tetragonal Y₃MgAl₂ [P4/mmm] was studied in DFT (r2SCAN), where its interband part of Im ε(ω) at a photon energy of 3 eV equals 14 and its interband part of Im ε(ω) at a photon energy of 5 eV equals 4.2.
Within DFT (r2SCAN), tetragonal ordered CaGa₀.₈Al₀.₂ [P4/mmm] is found to have an interband part of Im ε(ω) at a photon energy of 0.5 eV of 5.2, an interband part of Im ε(ω) at a photon energy of 0.75 eV of 8.5, an interband part of Im ε(ω) at a photon energy of 1 eV of 12, an interband part of Im ε(ω) at a photon energy of 1.25 eV of 15, an interband part of Im ε(ω) at a photon energy of 1.5 eV of 19 and an interband part of Im ε(ω) at a photon energy of 2 eV of 12.